We ran ωB97X-D3(BJ) on gaseous MnCp(CO)(CNMe) (name: carbonyl(cyclopentadienyl)(methyl isocyanide)manganese) (remark: a ground state's spin is unsure) and found that its sum of Hirshfeld spin populations on C and O of the carbonyl ligand is -0.05 and its Hirshfeld spin population on the methyl isocyanide ligand is 0.07.